DFT results

[hybrid DFT (HSE06)] 2H-filled V_O in a-InGaZnO4 (cooled at 3 K/ps), n = 8 electron-trap sites, E_F = E_CBM (remark: a learned potential made the glass; not checked against measurements): percentage of sites whose stable charge state is +2 = 100 %
[HISS] O-vacancy defect in an a-In-Ga-O film composition of In:Ga = 3:1 (atomic), n = 28 electron-trap sites, E_F = E_CBM (remark: a learned potential made the glass; not checked against measurements): percentage of sites whose stable charge state is +2 = 68 %, percentage of sites whose stable charge state is 0 = 32 %
[HISS] O vacancy binding two H atoms in amorphous In-Ga-Zn-O (In:Ga:Zn = 1:3:2), n = 8 electron-trap sites, E_F = E_CBM (remark: a learned potential made the glass; not checked against measurements): percentage of sites whose stable charge state is +2 = 50 %, percentage of sites whose stable charge state is 0 = 50 %
[DD-PBE0] V_O-2H complex in a-InZnO with In:Zn = 1:1, n = 7 electron-trap sites, E_F = E_CBM (remark: a learned potential made the glass; not checked against measurements): percentage of sites whose stable charge state is +2 = 100 %
[HSE06 (relaxed in HSE06)] an O vacancy holding two H in amorphous In-Ga-Zn oxide (In:Ga:Zn = 2:3:1), 8 sampled sites that can trap electrons, Fermi level at the conduction band minimum (remark: a learned potential made the glass; not checked against measurements): percentage of sites whose stable charge state is +2 = 100 %
[HISS] an O vacancy holding two H in amorphous In-Ga-Zn oxide (In:Ga:Zn = 4:2:3), 6 sampled sites that can trap electrons, Fermi level at the conduction band minimum (remark: a learned potential made the glass; not checked against measurements): percentage of sites whose stable charge state is +2 = 100 %
[HISS] O-vacancy defect in an a-In-Ga-O film composition of In:Ga = 1:1 (atomic), n = 32 electron-trap sites, E_F = E_CBM (remark: a learned potential made the glass; not checked against measurements): percentage of sites whose stable charge state is +2 = 50 %, percentage of sites whose stable charge state is 0 = 50 %
[DD-PBE0] O vacancy binding two H atoms in amorphous In-Ga-Zn-O (In:Ga:Zn = 10:1:1), n = 7 electron-trap sites, E_F = E_CBM (remark: a learned potential made the glass; not checked against measurements): percentage of sites whose stable charge state is +2 = 100 %
[DFT (r2SCAN)] O vacancy binding two H atoms in amorphous In-Ga-Zn-O (In:Ga:Zn = 4:1:1), n = 7 electron-trap sites, E_F = E_CBM (remark: a learned potential made the glass; not checked against measurements): percentage of sites whose stable charge state is +2 = 100 %
[DFT (r2SCAN)] O vacancy binding two H atoms in amorphous In-Ga-Zn-O (In:Ga:Zn = 3:2:1), n = 8 electron-trap sites, E_F = E_CBM (remark: a learned potential made the glass; not checked against measurements): percentage of sites whose stable charge state is +2 = 100 %